First-principles data

| formula | space group | theory | formation energy [eV atom⁻¹] | measured |
|---|---|---|---|---|
| Sr₂Ca₃N₆ | C2/m, #12 | r²SCAN | -0.68 | - |
| Fe8Co7Rh3 | P4/mbm | r²SCAN | -0.19 | - |
| Er₃Ag₃Sb₄ | I4̄3d, #220 | r²SCAN | -0.67 | - |
| Cs₂LiYBi₂ | P4₂/nmc, #137 | r²SCAN+rVV10 | -0.80 | - |
| CdCl2-type ZnBr₂ | R3̄m, #166 | r²SCAN | -0.98 | ZnBr2 (I41/acd): formation enthalpy = -328.7 kJ/mol, or -1.136 eV/atom (298 K) |
| CaBe₂GeSi | I4mm, #107 | GGA-PBE | -0.23 | - |
| Ti₂NiSi₆ | Cmmm, #65 | r²SCAN | -0.47 | - |
| MgFe2O4 | Imma | r²SCAN+rVV10 | -2.12 | MgFe2O4 (magnesioferrite, Fd-3m): formation enthalpy = -1440 kJ/mol, or -2.1323 eV/atom (298 K) |